L12 Ru3Nb (Pm-3m), La_Nb defect, substituted fraction x = 1/8 | DFT (r2SCAN) | a 3.901 angstrom | avg. dopant–NN distance (12 neighbors) 2.883 angstrom | change in average atomic volume 2.321 %
Ru3Rh (P63/mmc) | DFT (r2SCAN) | a 5.407 angstrom | c 4.275 angstrom